{"formula": "gaseous SiHBr2I⁻", "case": "doublet, anion of: dibromoiodosilane", "xc": "ωB97X-D3(BJ)", "∠(Br–Si–H)_max [degrees]": 101, "min ∠Br-Si-I [degrees]": 101, "∠(Br–Si–I)_max [degrees]": 152, "θ(H–Si–I) [degrees]": 95}